First-principles data

TaN (tantalum nitride) in #189, vanadium diffusing by the vacancy mechanism, substitutional on the Ta site, paired with a Ta vacancy, chemical potentials limited by the elemental phases or spontaneous vacancy formation, competing compounds neglected / PBEsol on r2SCAN geometries (remark: the same calculation in r2SCAN missed its lab check; may not be converged with the cell's size; diffusion in real samples may be far faster) / activation energy of diffusion with equilibrium vacancies, Ta-rich: 6.99 eV / activation energy of diffusion with equilibrium vacancies, N-rich: 4.30 eV
TaC (tantalum carbide) in #225, Cd diffusing by the vacancy mechanism, substitutional on the Ta site, paired with a Ta vacancy, chemical potentials limited by the elemental phases or spontaneous vacancy formation, competing compounds neglected / RPBE on r2SCAN geometries (remark: the same calculation in r2SCAN missed its lab check; an upper bound; diffusion in real samples may be far faster) / activation energy of diffusion with equilibrium vacancies, Ta-rich: 7.50 eV / activation energy of diffusion with equilibrium vacancies, C-rich: 7.09 eV
ZrSi2 (zirconium silicide) in #63, Li diffusing by the vacancy mechanism, Si-site substitution with a V_Si partner, c < a < b setting, rich conditions bounded by elemental references or zero vacancy formation energy, other phases neglected / optB86b-vdW on r2SCAN geometries (remark: the same calculation in r2SCAN missed its lab check; diffusion in real samples may be far faster) / activation energy of diffusion with equilibrium vacancies, Zr-rich: 1.25 eV / activation energy of diffusion with equilibrium vacancies, Si-rich: 2.26 eV
W2C (tungsten carbide) in #162, Ga diffusing by the vacancy mechanism, substitutional on the W site, paired with a W vacancy, chemical potentials limited by the elemental phases or spontaneous vacancy formation, competing compounds neglected / RPBE on r2SCAN geometries (remark: the same calculation in r2SCAN missed its lab check; diffusion in real samples may be far faster) / activation energy of diffusion with equilibrium vacancies, W-rich: 3.78 eV / activation energy of diffusion with equilibrium vacancies, C-rich: 3.73 eV
TiN (titanium nitride) in #225, Rh diffusing by the vacancy mechanism, substitutional on the Ti site, paired with a Ti vacancy, chemical potentials limited by the elemental phases or spontaneous vacancy formation, competing compounds neglected / r²SCAN (remark: this method missed its lab check; diffusion in real samples may be far faster) / activation energy of diffusion with equilibrium vacancies, Ti-rich: 5.01 eV / activation energy of diffusion with equilibrium vacancies, N-rich: 2.79 eV
HfN in Fm-3m, Nb migration by the vacancy mechanism, on Hf's site, paired with a vacancy of Hf, rich limits set by the pure elements or spontaneous vacancies, ignoring other compounds / optB86b-vdW on r2SCAN geometries (remark: the same calculation in r2SCAN missed its lab check; diffusion in real samples may be far faster) / activation energy of diffusion with equilibrium vacancies, Hf-rich: 6.22 eV / activation energy of diffusion with equilibrium vacancies, N-rich: 4.56 eV
TiC (titanium carbide) in #225, Hf diffusing by the vacancy mechanism, substitutional on the Ti site, paired with a Ti vacancy, chemical potentials limited by the elemental phases or spontaneous vacancy formation, competing compounds neglected / optB86b-vdW on r2SCAN geometries (remark: the same calculation in r2SCAN missed its lab check; a lower path may be missing; diffusion in real samples may be far faster) / activation energy of diffusion with equilibrium vacancies, Ti-rich: 10.95 eV / activation energy of diffusion with equilibrium vacancies, C-rich: 10.09 eV
WSi2 (tungsten silicide) in #139, Ge diffusing by the vacancy mechanism, substitutional on the Si site, paired with a Si vacancy, chemical potentials limited by the elemental phases or spontaneous vacancy formation, competing compounds neglected / RPBE on r2SCAN geometries (remark: the same calculation in r2SCAN missed its lab check; may not be converged with the cell's size; diffusion in real samples may be far faster) / activation energy of diffusion with equilibrium vacancies, W-rich: 1.89 eV / activation energy of diffusion with equilibrium vacancies, Si-rich: 2.35 eV
HfC in Fm-3m, Fe migration by the vacancy mechanism, on Hf's site, paired with a vacancy of Hf, rich limits set by the pure elements or spontaneous vacancies, ignoring other compounds / r²SCAN (remark: this method missed its lab check; a lower path may be missing; diffusion in real samples may be far faster) / activation energy of diffusion with equilibrium vacancies, Hf-rich: 11.57 eV / activation energy of diffusion with equilibrium vacancies, C-rich: 10.12 eV
Mo2C (molybdenum carbide) in #60, Be diffusing by the vacancy mechanism, substituting for Mo, with an Mo vacancy partner, cell setting a < c < b, rich conditions bounded by the elemental phases or by spontaneous vacancy formation, other compounds neglected / RPBE on r2SCAN geometries (remark: the same calculation in r2SCAN missed its lab check; diffusion in real samples may be far faster) / activation energy of diffusion with equilibrium vacancies, Mo-rich: 4.57 eV / activation energy of diffusion with equilibrium vacancies, C-rich: 4.29 eV
MoC in P-6m2, Ir migration by the vacancy mechanism, on Mo's site, paired with a vacancy of Mo, rich limits set by the pure elements or spontaneous vacancies, ignoring other compounds / PBEsol on r2SCAN geometries (remark: the same calculation in r2SCAN missed its lab check; diffusion in real samples may be far faster) / activation energy of diffusion with equilibrium vacancies, Mo-rich: 9.43 eV / activation energy of diffusion with equilibrium vacancies, C-rich: 8.98 eV
ZrC (zirconium carbide) in #225, Mn diffusing by the vacancy mechanism, substitutional on the C site, paired with a C vacancy, chemical potentials limited by the elemental phases or spontaneous vacancy formation, competing compounds neglected / optB86b-vdW on r2SCAN geometries (remark: the same calculation in r2SCAN missed its lab check; a lower path may be missing; diffusion in real samples may be far faster) / activation energy of diffusion with equilibrium vacancies, Zr-rich: 1.75 eV / activation energy of diffusion with equilibrium vacancies, C-rich: 2.94 eV